First-principles data

formula, space group, system, method, workfunction [eV]
BaPdIn6, P4/mmm, (101) surface, r2SCAN, 3.35
Er4GeTe3(201), Cmmm, -, r2SCAN, 3.14